Calculated properties

At the ωB97M-V//ωB97X-D3(BJ) level, gaseous LaCl2(OSiMe3) (name: dichloro(trimethylsiloxo)lanthanum) shows a C 2p character of the orbital vacated on vertical ionization of 46 %, an O 2p character of the orbital vacated on vertical ionization of 32 %, a Si 3p character of the orbital vacated on vertical ionization of 5 %, a H 1s character of the orbital vacated on vertical ionization of 4 %, a Cl 3p character of the orbital vacated on vertical ionization of 4 % and a r.m.s. radius of the orbital that loses an electron on vertical ionisation of 2.2 Å.